Simulation summary

When the (100) face of SiO2 (No. 4) (4.3 Å thick film) is calculated with PBE0@PBE, the electron affinity is 1.9 eV. In the lab, SiO2 (phase not stated) shows an electron affinity of 0.9 eV.